{"compound": "cesium thallium vanadium selenide (Cs₂TlVSe₄)", "space_group": "#121", "method": "HSE06", "calculated band gap [eV]": 2.50}
{"compound": "hafnium zirconium oxide (HfZr₃O₈)", "space_group": "#10", "method": "PET-OMat-S (machine-learned potential)", "shear modulus (Hill average) [GPa]": 88.18, "Young's modulus (Hill average) [GPa]": 230.5, "Poisson's ratio (Hill average)": 0.307, "longitudinal speed of sound in a polycrystal [km/s]": 7.156, "transverse speed of sound in a polycrystal [km/s]": 3.777, "elastic Debye temperature [K]": 534.8}